Compound & System & Method & Remark & Effective d$_{33}$ of a film clamped by its substrate, along the film normal [pm/V] \\
\hline
cerium-doped HfO$_{2}$ in the polar Pca2_1 phase, Ce on 12.5% of cation sites & ε$_{biax}$ = -2%, (111) film, one Hf$_{28}$Ce$_{4}$O$_{64}$ SQS, monodomain, axes: 1 long, 3 along P (P = 0 in fluorite) & DFT-LDA & not checked against measurements & -2.69 \\
yttrium-doped wurtzite AlN (33.3% of cation sites) & (0001) film, ε$_{xx}$ = ε$_{yy}$ = -1%, single SQS cell (Al$_{32}$Y$_{16}$N$_{48}$), single ferroelectric domain & r2SCAN+rVV10 & this method missed its lab check & 7.96 \\
wurtzite-structure AlN containing 16.7 at.% zinc and 16.7 at.% titanium relative to total cations & (0001) film, ε$_{xx}$ = ε$_{yy}$ = +1%, single SQS cell (Al$_{32}$Zn$_{8}$Ti$_{8}$N$_{48}$), single ferroelectric domain & DFT (PBEsol) & the same calculation in r2SCAN+rVV10 missed its lab check & 8.24 \\
polar orthorhombic Hf$_{0.5}$Zr$_{0.5}$O$_{2}$ (space group 29) with cation-site Y at 6.25% and compensating O vacancies on 1.56% of the O sublattice & ε$_{biax}$ = 0%, (001) film, one Hf$_{15}$Zr$_{15}$Y$_{2}$O$_{63}$ SQS, monodomain, axes: 1 long, 3 along P (P = 0 in fluorite) & r2SCAN meta-GGA & not checked against measurements & -3.29 \\
wurtzite GaN with Mg on 16.7% of the cation sites and Si on 16.7% of the cation sites & (0001) film at +2% biaxial strain, one quasi-random Ga32Mg8Si8N48 cell, single domain & r2SCAN meta-GGA & the same calculation in r2SCAN+rVV10 missed its lab check & 3.66 \\
polar orthorhombic ZrO$_{2}$ (No. 29) with 3.12% of the anions replaced by N and 1.56% of the O sites vacant to balance charge & +2% biaxially strained single-domain (001) film, Zr$_{32}$O$_{61}$N$_{2}$ cell, axes 1 and 3 along the long axis and the fluorite-referenced polarization, respectively & DFT-LDA & not checked against measurements & -5.51 \\
polar orthorhombic Hf$_{0.5}$Zr$_{0.5}$O$_{2}$ (space group 29) with cation-site Gd at 6.25% and compensating O vacancies on 1.56% of the O sublattice & ε$_{biax}$ = -3%, (111) film, one Hf$_{15}$Zr$_{15}$Gd$_{2}$O$_{63}$ SQS, monodomain, axes: 1 long, 3 along P (P = 0 in fluorite) & r2SCAN+rVV10 & not checked against measurements & -5.68 \\
wurtzite GaN with Sc on 16.7% of the cation sites & (0001) film at -3% biaxial strain, one quasi-random Ga40Sc8N48 cell, single domain & r2SCAN meta-GGA & the same calculation in r2SCAN+rVV10 missed its lab check & 1.35 \\
polar orthorhombic (Pca21) Hf0.5Zr0.5O2 with Ca on 3.12% of the cation sites and compensating vacancies on 1.56% of the O sites & (001) film at +2% biaxial strain, one quasi-random Zr16Hf15CaO63 cell, single domain, axis 1 the long one and 3 along the polarization as counted from fluorite & r2SCAN+rVV10 & not checked against measurements & -5.72 \\
polar orthorhombic HfO$_{2}$ (space group 29) with cation-site Sr at 6.25% and compensating O vacancies on 3.12% of the O sublattice & ε$_{biax}$ = +2%, (111) film, one Hf$_{30}$Sr$_{2}$O$_{62}$ SQS, monodomain, axes: 1 long, 3 along P (P = 0 in fluorite) & DFT (PBEsol) & not checked against measurements; the polar phase is strongly distorted & 2.27 \\
polar orthorhombic Hf$_{0.5}$Zr$_{0.5}$O$_{2}$ (space group 29) with cation-site Gd at 12.5% and compensating O vacancies on 3.12% of the O sublattice & ε$_{biax}$ = 0%, (111) film, one Hf$_{14}$Zr$_{14}$Gd$_{4}$O$_{62}$ SQS, monodomain, axes: 1 long, 3 along P (P = 0 in fluorite) & r2SCAN+rVV10 & not checked against measurements & -0.34 \\
indium-doped wurtzite AlN (33.3% of cation sites) & (0001) film, ε$_{xx}$ = ε$_{yy}$ = -3%, single SQS cell (Al$_{32}$In$_{16}$N$_{48}$), single ferroelectric domain & DFT-LDA & the same calculation in r2SCAN+rVV10 missed its lab check & 2.26 \\
wurtzite GaN with Mg on 8.33% of the cation sites and Hf on 8.33% of the cation sites & (0001) film at +2% biaxial strain, one quasi-random Ga40Mg4Hf4N48 cell, single domain & DFT-LDA & the same calculation in r2SCAN+rVV10 missed its lab check & 5.68 \\
polar orthorhombic HfO$_{2}$ (space group 29) with cation-site Be at 3.12% and compensating O vacancies on 1.56% of the O sublattice & ε$_{biax}$ = 0%, (001) film, one Hf$_{31}$BeO$_{63}$ SQS, monodomain, axes: 1 long, 3 along P (P = 0 in fluorite) & r2SCAN+rVV10 & not checked against measurements & -4.38 \\
orthorhombic (oIII, Pca2_1) HfO$_{2}$ with 3.12% of its oxygen sites left vacant without charge compensation & 0% biaxially strained single-domain (001) film, Hf$_{32}$O$_{62}$ cell, axes 1 and 3 along the long axis and the fluorite-referenced polarization, respectively & r2SCAN meta-GGA & not checked against measurements & -3.91 \\
polar orthorhombic (Pca21) Hf$_{0.5}$Zr$_{0.5}$O$_{2}$ with La on 6.25% of the cation sites and Ta on 6.25% of the cation sites & ε$_{biax}$ = 0%, (001) film, one Hf$_{14}$Zr$_{14}$La$_{2}$Ta$_{2}$O$_{64}$ SQS, monodomain, axes: 1 long, 3 along P (P = 0 in fluorite) & DFT (PBEsol) & not checked against measurements & -4.52 \\
indium-doped wurtzite AlN (8.33% of cation sites) & (0001) film, ε$_{xx}$ = ε$_{yy}$ = +1%, single SQS cell (Al$_{44}$In$_{4}$N$_{48}$), single ferroelectric domain & r2SCAN+rVV10 & this method missed its lab check & 4.72 \\
polar orthorhombic ZrO$_{2}$ (space group 29) with cation-site Al at 6.25% and compensating O vacancies on 1.56% of the O sublattice & ε$_{biax}$ = +1%, (001) film, one Zr$_{30}$Al$_{2}$O$_{63}$ SQS, monodomain, axes: 1 long, 3 along P (P = 0 in fluorite) & DFT (PBEsol) & not checked against measurements & -4.07 \\
cerium-doped ZrO$_{2}$ in the polar Pca2_1 phase, Ce on 6.25% of cation sites & ε$_{biax}$ = +3%, (001) film, one Zr$_{30}$Ce$_{2}$O$_{64}$ SQS, monodomain, axes: 1 long, 3 along P (P = 0 in fluorite) & r2SCAN+rVV10 & not checked against measurements & -8.40 \\
polar orthorhombic ZrO$_{2}$ (space group 29) with cation-site Ba at 3.12% and compensating O vacancies on 1.56% of the O sublattice & ε$_{biax}$ = +2%, (111) film, one Zr$_{31}$BaO$_{63}$ SQS, monodomain, axes: 1 long, 3 along P (P = 0 in fluorite) & r2SCAN+rVV10 & not checked against measurements & -1.57 \\
lanthanum-doped wurtzite Al$_{0.75}$Sc$_{0.25}$N (16.7% of cation sites) & (0001) film, ε$_{xx}$ = ε$_{yy}$ = +2%, single SQS cell (Al$_{28}$Sc$_{12}$La$_{8}$N$_{48}$), single ferroelectric domain & DFT (PBEsol) & the same calculation in r2SCAN+rVV10 missed its lab check & 17.28 \\
polar orthorhombic HfO$_{2}$ (space group 29) with cation-site Sr at 3.12% and compensating O vacancies on 1.56% of the O sublattice & ε$_{biax}$ = +3%, (111) film, one Hf$_{31}$SrO$_{63}$ SQS, monodomain, axes: 1 long, 3 along P (P = 0 in fluorite) & r2SCAN+rVV10 & not checked against measurements; functionals disagree widely & 0.36 \\
polar orthorhombic ZrO$_{2}$ (space group 29) with cation-site Ca at 3.12% and compensating O vacancies on 1.56% of the O sublattice & ε$_{biax}$ = -1%, (001) film, one Zr$_{31}$CaO$_{63}$ SQS, monodomain, axes: 1 long, 3 along P (P = 0 in fluorite) & DFT (PBEsol) & not checked against measurements & -2.89 \\
lanthanum-doped wurtzite AlN (16.7% of cation sites) & (0001) film, ε$_{xx}$ = ε$_{yy}$ = +1%, single SQS cell (Al$_{40}$La$_{8}$N$_{48}$), single ferroelectric domain & r2SCAN+rVV10 & this method missed its lab check & 4.51 \\